Ge3O8Sn [R-3] was studied in HISS, where its highest phonon frequency at q = 0 for the cell used in the calculation equals 792.0 cm^-1.
Within r2SCAN+D4, cadmium fluoride [P4_2/mnm] is found to have a highest phonon frequency at q = 0 for the cell used in the calculation of 469.9 cm^-1.
CeLaNi2O6 [R32] was studied in DFT-r2SCAN (remark: doubtful: the cells may be in different spin or electronic states, so their differences needn't come from the stated change), where its highest phonon frequency at q = 0 for the cell used in the calculation equals 574.7 cm^-1.
Within DFT-r2SCAN, Cd3S4Zn [Pm-3m] is found to have a highest phonon frequency at q = 0 for the cell used in the calculation of 274.8 cm^-1.
Within PET-OMat-S (machine-learned potential), ScAu4Zn [P-1] is found to have a highest phonon frequency at q = 0 for the cell used in the calculation of 231.8 cm^-1.
AgAlF6InTl [F-43m] was studied in HISS, where its highest phonon frequency at q = 0 for the cell used in the calculation equals 560.5 cm^-1.
Within DFT-HSE06, Br2Cl4InRbSn [C2] is found to have a highest phonon frequency at q = 0 for the cell used in the calculation of 238.2 cm^-1.
FePd [Fddd] was studied in DFT-r2SCAN (remark: doubtful: the result may have an error that comes from the set-up or the analysis), where its highest phonon frequency at q = 0 for the cell used in the calculation equals 219.7 cm^-1.